DFT results

formula; space group; system; theory; remark; energy of formation [eV]; experimental value
AlScInN3; P3m1; neutral N vacancy (next to 3 In and 3 Sc), 24-atom cell, from the pure elements; AM05; doubtful: it includes the strain energy of another functional's geometry; 2.96; -
body-centered cubic niobium; -; neutral single vacancy (V_Nb), 32-atom supercell, referenced to the pure elements; EAM (force field); -; 3.16; Nb (bcc, Im-3m): vacancy formation energy 2.6 eV (positron annihilation)